Formula & Space group & Theory & Cell volume per atom [Å3/atom] \\
\hline
Fe7Hf2 & C2/m, no. 12 & r2SCAN+rVV10 & 13.5 \\